Simulation summary

[r2SCAN with HSE06 band edges] Ta/InP(110) interface (remark: this method failed a lab check: a barrier's change between two contacts on one III–V crystal; this method failed a lab check: a barrier's change between two nitrides or other such compounds on Si or Ge): electron Schottky barrier = 0.509 eV, hole Schottky barrier = 0.827 eV
[r2SCAN+rVV10] Fm-3m Cu(111) on Im-3m V(110), fit 2: work of separation (WoS) = 4.20 J/m², shortest interatomic distance across the interface = 2.42 Å, work function difference (Cu minus V) = 0.0972 eV
[r2SCAN+rVV10] Nb(110) (Im-3m)/CeO2(110) (Fm-3m) junction: shortest interatomic distance across the interface = 2.06 Å, interfacial dipole shift = 1.57 eV
[r2SCAN+rVV10 with HSE06 band edges] film of Cu(111) (Fm-3m) on C(111) (Fd-3m) (remark: this method failed a lab check: a barrier's change between two metals on one substrate): electron Schottky barrier = 4.53 eV, hole Schottky barrier = 0.776 eV [measured: Cu on C (diamond): Schottky barrier for holes = 1.5 eV (film, (100) face, 298 to 973 K, B-doped about 1e17 cm-3, I-V thermionic emission fit)]
[r2SCAN+rVV10] P42/mnm SnO2(100) on P-6m2 GaSe(0001): work of separation (WoS) = 0.341 J/m², shortest interatomic distance across the interface = 3.09 Å, interfacial dipole shift = 0.889 eV
[r2SCAN+rVV10] Fm-3m Al(110) on F-43m GaN(110): shortest interatomic distance across the interface = 1.86 Å, interfacial dipole shift = -0.336 eV
[DFT (r2SCAN)] Ti3N2 (space group R-3c): bulk modulus B_0 = 241 GPa
[r2SCAN+rVV10] NiAl(110) (Pm-3m)/La2O2S(0001) (P-3m1) junction, lattice match 2 (remark: this method failed a lab check: work of separation): work of separation (WoS) = 1.03 J/m²
[r2SCAN+rVV10] NbN(100) (Fm-3m)/LaAlO3(110) (Pm-3m) junction (remark: this method failed a lab check: work of separation): work of separation (WoS) = 1.65 J/m²
[r2SCAN+rVV10] Pm-3m ScPt(111) on P63/mmc WS2(0001): shortest interatomic distance across the interface = 2.58 Å, interfacial dipole shift = -1.61 eV
[r2SCAN+rVV10] Fm-3m PaAs(100) on P4/nmm PaAs2(001): work of separation (WoS) = 2.08 J/m², shortest interatomic distance across the interface = 2.81 Å, work function difference (PaAs minus PaAs2) = -1.23 eV
[r2SCAN+rVV10 with HSE06 band edges] Si3N4(0001) (P63/m)/NaLuS2(0001) (R-3m) heterointerface: barrier height for holes going from Si3N4 to NaLuS2 = 0.732 eV, barrier height for electrons going from NaLuS2 to Si3N4 = 3.27 eV
[r2SCAN with HSE06 band edges] HfO2–Au3Mg interface (remark: a learned potential made the glass; doubtful): hole Schottky barrier = 3.91 eV
[DFT (r2SCAN)] monoclinic NbAlO4 (space group C2/m): calculated E_gap = 4.04 eV
[DFT (r2SCAN)] Ga2NiZr6 (space group P-62m): E_form = -0.44 eV atom⁻¹
[r2SCAN+rVV10 with HSE06 band edges] P63/mmc SrAgP(10-12) on P42/mnm TiO2(101): barrier height for holes going from SrAgP to TiO2 = 3.22 eV, barrier height for electrons going from TiO2 to SrAgP = 0.787 eV